Computed values

1. Rb3Lu2(AsO4)3 (C2/c, #15): r2SCAN meta-GGA formation energy from the elements -2.28 eV/atom